DFT results

Crystal  Symmetry  Case  Theory  Remark  Result
hexagonal CaHg2  P6/mmm  (11-20) surface, 4.9 Å thick film  BLYP  -  work function 2.06 eV
La2Pd6Al  -  (10-10) film, ~10 Å thick, indexed on the ordered crystal's axes  hybrid DFT (HSE06)  -  work function 3.16 eV
monoclinic SrLaIr  P21/m  -  DFT-PBEsol  -  DOS within ~0.4 eV of E_F 0.554 states/eV per atom
orthorhombic bismuth metasilicate  Cmc21  -  DFT (r2SCAN)  -  heat of formation -2.02 eV per atom
monoclinic gadolinium tantalate  P2/c  vanadium at the tantalum position, site fraction 1/4  DFT-PBEsol  -  substitutional energy 2.12 eV
trigonal KCrOsO6  P312  (11-20) surface, 10.2 Å thick film  hybrid DFT (HSE06)  not the ground state  largest local magnetic moment (spin contribution) 2.095 μB
Ta2WGe3Si3  C2  (001) surface, 19.8 Å film  DFT-PBEsol  -  surface energy γ 2.09 J/m^2
D022 MoNi3  I4/mmm  (100) surface, 5.3 Å film  hybrid DFT (HSE06)  -  computed E_g 0.00 eV
rhombohedral Cu7In6  R-3m  (10-11) surface, 8.9 Å thick film  AM05  -  work function 3.98 eV
tetragonal In3S4  I41/amd  vanadium at the indium position (6-fold site), site fraction 1/12  PBEsol+DMFT  -  maximum dynamically screened moment of a d shell in the paramagnetic state 2.690 μB; largest instantaneous d-electron local moment 2.913 μB
orthorhombic NiAuSn2  Pmmn  (001) surface, 9.0 Å thick film  HSE03  -  work function 4.53 eV
V5Se2S2  C2/m  -  hybrid DFT (HSE06)  doubtful: it includes the strain energy of another functional's geometry  heat of formation -0.93 eV per atom
tetragonal ordered Hf0.5Ti0.5Ga2Al3  I-42m  -  hybrid DFT (HSE06)  doubtful: the cell and its end members may not have kept one structure  mixing enthalpy with respect to P-4m2 HfGa2Al3 and P-4m2 TiGa2Al3 6.450 meV per atom
MgIrAgIn  F-43m  (110) surface, 9.1 Å film  DFT (r2SCAN)  doubtful  work function 4.30 eV
tetragonal WRhPt  I4mm  (100) surface, 11.0 Å thick film  PET-OMat-S (machine-learned potential)  -  surface energy γ 2.53 J/m^2
AlB2-type TiB2  P6/mmm  Ge substituting for Ti, 1 in 8  MACE-MPA-0 (machine-learned potential)  -  substitutional energy 6.46 eV